## Al1 As4 In4 P1 in Imm2
r²SCAN+D4 results
remark: doubtful
static permittivity: 13.5

## Ag2 In1 in Cmcm, -0.75% biaxial strain in the (001) plane
r2SCAN results
remark: doubtful: the k-mesh, or the interpolation on it, may be too coarse
lowest optical phonon at the zone centre (negative if imaginary): 61.51 cm⁻¹

## B2 N1 P1 in R3m, +0.75% biaxial strain in the (0001) plane
HSE06 results
volume: 8.8 Å³ per atom

## Cd2 Hg1 Se1 Te2 in P3m1
revTPSS results
volume: 33.3 Å³ per atom

## Cs2MoF5 in P4/mmm, +1.5% biaxial strain in the (001) plane
PBEsol results
remark: not the ground state
volume: 23.0 Å³ per atom

## La1 Ni3 Zn2 in P6/mmm
PBEsol results
energy of formation: -0.35 eV per atom

## In5 Lu1 Ru1 in P4/mmm
r2SCAN results
resistivity at 300 K: 21.1 μΩ cm

## Cd1 Mg1 Se3 Te1 Zn2 in Cm, +1.5% shear strain between [010] and [001]
r2SCAN results
lowest optical phonon at the zone centre (negative if imaginary): 56.35 cm⁻¹
mean electronic relative permittivity: 6.123
long-wavelength refractive index (mean over directions): 2.474